a-InGaO (In:Ga = 1:1), O atom (bonded to 1 In and 2 Ga at 1.83 to 2.20 Å), no defects, quench #5 by r2SCAN with semicore states (remark: such values missed their lab check; a learned potential made the glass) => C_Q (e²qQ/h) of ¹⁷O 4.89 MHz
wurtzite AlN [P63mc], Ge on Al's site next to O on N's site, charge +1, spin 1/2, about Cs symmetry, nucleus: Ge with 3 N at 1.89 to 1.90 Å, part of the defect and with the most spin by HSE (remark: this charge is never the stable one; the isotropic part lacks core polarization) => ⁷³Ge Fermi contact hyperfine interaction -558 MHz, anisotropic ⁷³Ge hyperfine coupling constant b (A∥ = a + 2b) -21.7 MHz
reaction Rh(EtCp)(chd)* → Rh(cyclo[C(CHCH3)CHCHCHCH])(chd)* + H* on Rh(111) precovered with 5.7 NH per nm², 1.57 nm² cell, chd: 1,3-cyclohexadiene by r2SCAN+rVV10//rev-vdW-DF2 (remark: the same calculation in rev-vdW-DF2 missed its lab check on clean surfaces' barriers; the barrier may be too high, as the path starts above the reactants' lowest state; the slab's lower magnetic state isn't used; it binds differently on the clean surface) => change in apparent activation energy relative to the clean surface, both measured from the gas phase 1.38 eV
4H-SiC [P63mc], Al on Si's site next to a vacancy of C, 4H polytype, charge -1, on the C site with 4 Si at 1.88 to 1.90 Å and the Si site with 4 C at 1.88 to 1.89 Å by r²SCAN (remark: such values missed their lab check; the ground state's spin is unsure; the frozen core may make Si's shifts 10 to 20% too large) => Si 2p binding energy shift relative to defect-free bulk in the initial-state approximation (single atom 2.2 Å from the defect centre) -1.03 eV, Si 2p core-electron binding energy shift ΔCEBE referenced to defect-free bulk (initial-state model, mean of 2 atoms at a distance of 2.3 Å from the defect centre) -0.11 eV, Si 2p BE(defective) − BE(pristine), initial state only, 2-atom mean for the lower-valued of 2 kinds of site at 3.2 Å from the defect centre -0.54 eV, mean Si 2p BE shift vs. defect-free bulk in the initial-state approximation (2 atoms 3.2 Å from the defect centre, higher-valued of 2 groups at this distance) -0.48 eV
Ti substituting for Si at the coincidence interface of tetragonal MoSi2(110) with β-Si3N4(0001), one solute atom per 0.53 nm², matched at 3:1 surface cells, rotated by 29.9°, Si3N4 strained by 3.1% and 2.8% by r²SCAN (remark: not checked against measurements; an idealized interface, with no sites tried inside the Si3N4; may not be fully relaxed; the fracture surfaces are metastable) => free surface segregation energy, bulk MoSi2 substitutional site → MoSi2 fracture surface (negative when surface-bound) -1.20 eV
a free-standing (111) film of 6 cation layers cut from monoclinic (P21/c) Hf0.5Zr0.5O2, Hf and Zr in alternate planes, bare, doped with 1 Sr for Hf and 1 O vacancy per 49 Å² cell, dopants in the second cation layer by LDA on r2SCAN+rVV10 geometries (remark: not checked against measurements) => energy to dissolve NaCl-structure SrO in the host and precipitate monoclinic HfO2 0.276 eV per Sr, Δ(E_vac,near − E_vac,far) on doping (faces near to and far from the dopants) -0.29 eV
Si3H8* → SiH3SiHSiH3* + H* on the Si-terminated NiSi2(111) surface with 5.2 CH2CHCH2/nm² preadsorbed, simulation cell of 1.15 nm² in the surface plane by RPBE//rev-vdW-DF2 (remark: the surface itself rearranges; the layer has a lower arrangement that the search missed; the layer rearranges into a lower form than its reference; the search may have missed a lower arrangement of the layer; the barrier may be too low, as DFT didn't follow the whole path) => transition-state energy relative to the separately adsorbed products 0.52 eV
corundum (aluminium oxide), Ge_Al–Mg_Al center, charge +1, spin 1/2, about C1 symmetry, nucleus: O with 4 Al at 1.84 to 2.06 Å, 2.73 Å from the atom with the most spin by HSE (remark: HSE06, which gave the structure, may spread the hole too far) => isotropic ¹⁷O HFCC -2.65 MHz, A_dip(¹⁷O) (A∥ = A_iso + 2A_dip) -7.94 MHz, ¹⁷O quadrupolar coupling constant CQ 2.27 MHz, quadrupolar asymmetry parameter ηQ 0.70, atomic spin population (Voronoi partitioning) 0.043 electrons, Ns↑ − Ns↓ in the atom's PAW sphere 0.001 electrons